DFT results

According to HSE06, a manganese-on-silicon substitution in β-Si3N4 (P63/m) (charge -1, spin 2, about Cs symmetry, nucleus: N with 2 Si at 1.69 to 1.70 Å and 1 Mn at 1.85 Å, 1.85 Å from the atom with the most spin) has a ¹⁴N Fermi contact hyperfine constant of -4.53 MHz, a dipolar hyperfine coupling T of ¹⁴N (A∥ = A_iso + 2T) of -1.08 MHz, a ¹⁴N NQCC of -2.34 MHz, a quadrupolar asymmetry parameter ηQ of 0.26, a N↑ − N↓ in the atom's Voronoi cell of -0.016 electrons and a net s-electron spin within the atom's projector augmented-wave sphere of -0.007 electrons.